Task: estimate the DFT-r2SCAN result for the Nb-Ir-Al compound NbIr₂Al [#225].
Answer: E_form -0.60 eV atom⁻¹

Q: What does rSCAN give for AlFeO₃ (aluminum iron oxide) [#167]?
A: The maximum local spin moment is 4.192 Bohr magnetons.